First-principles data

Task: estimate the DFT-r2SCAN result for the 24 Zn atoms in a-InGaZnO4 (cooling rate 3 K/ps) (melt-quench model no. 8, without defects) (remark: not checked against measurements; a learned potential made the glass).
Answer: standard deviation of the initial-state Zn 1s core-level shift across atoms 0.20 eV, lowest initial-state Zn 1s core-level shift (CLS) with respect to the mean binding energy -0.32 eV and maximum ΔEB(Zn 1s) (initial-state, relative to the atoms' mean) 0.48 eV